Computed values

Compound	Symmetry	System	Theory	Result
ordered ZnS$_{0.5}$Se$_{0.5}$	P3m1, No. 156	at 2 GPa	DFT (PBEsol)	static dielectric constant κ 9.2
YLuRu6C4	P6/mmm	+0.75% biaxial strain in the (0001) plane	r2SCAN meta-GGA	(0001) out-of-plane strain -0.446 %